Calculations on Sr₂Ag₂SbP [P6̄m2, hexagonal] (at 300 K) with r²SCAN+rVV10 yield a lattice thermal conductivity of 1.6 W/(m K), an isotopically pure lattice thermal conductivity of 1.6 W/(m K), a lattice thermal conductivity in 100 nm grains of 1.2 W/(m K), a lattice thermal diffusivity of 1.0 mm²/s, an isochoric heat capacity of 1.57 MJ/(m³ K) and a heat capacity weighted anharmonic linewidth percent of frequency of 3.0.